W2RuC (space group P63/mmc) / r2SCAN / volume: 12.7 Å³/atom
HfZn3(101) (space group I4/mmm) / r2SCAN / surface energy: 1.56 J/m2
Mn3InGaAs4 (space group P-42m) / r2SCAN+rVV10 / net magnetic moment: 0.54 μB/atom
MgNiBO4 (space group Pnma), double counting: following, bands: pbesol, kelvin: 600 / PBEsol+DMFT at 600 K, paramagnetic / gap of the paramagnet by DMFT: 0.4 eV / paramagnet's largest lasting local moment along one axis by DMFT: 0.99 μB / largest instantaneous local moment along one axis by DMFT: 1.35 μB
BaTaNS2 (space group P4mm) / r2SCAN+rVV10 / density: 6.41 g/cm³ / energy above competing phases: 210 meV/atom / cohesive energy: 5.86 eV/atom
La4Ti2O9 (space group P2/c) / r2SCAN+U / net magnetic moment: 0.07 μB/atom
WRe3C2 (space group P-3m1) / r2SCAN / shear modulus: 251 GPa / Young's modulus: 625 GPa
YAg3PdO4 (space group P-1) / r2SCAN / density: 7.23 g/cm³ / energy above competing phases: 140 meV/atom / cohesive energy: 4.33 eV/atom
Ni2VGe (space group P63/mmc), double counting: fixed, bands: pbesol, kelvin: 600 / PBEsol+DMFT at 600 K with a fixed double counting / magnetic ions' share of the states at the poorer edge of the gap by DMFT, taken as 0 if there is no gap or a wide band sets it: 0.00 %
PbSe2 (space group Pa-3), (511) surface / r2SCAN+rVV10 (remark: perhaps lowered by a distortion) / surface energy: 0.37 J/m2
Bi2InO2SeSCl (space group I4mm) / r2SCAN+rVV10 / shear modulus: 37 GPa / Young's modulus: 96.2 GPa
zinc blende aluminum phosphide / LAK / formation energy: -0.77 eV/atom; vs observed: formation enthalpy -39.8 kcal/mol, or -0.863 eV/atom (298 K)
Ti3WN6 (space group P-3) / r2SCAN / formation energy: -1.24 eV/atom
Sc2SnS4 (space group Cmc21) / r2SCAN+rVV10 / density: 3.74 g/cm³ / cohesive energy: 5.16 eV/atom
FeInTh2AsO5 (space group P21/m) / r2SCAN / largest atomic moment: 2.93 μB / magnetisation: 0.00 T / size of the spin polarisation at Fermi level: 0.00 % / lead of parallel spins over the best other order: -152 meV per magnetic atom
Mo2Mn4Zn3Al2B2 (space group Cmmm) / r2SCAN / net magnetic moment: 0.00 μB/atom